- LaAl2SiSn (P3m1): N12 E_f -0.3 eV atom⁻¹
- Ta2NbPt (Fm-3m): GGA-PBEsol E_f -0.3 eV atom⁻¹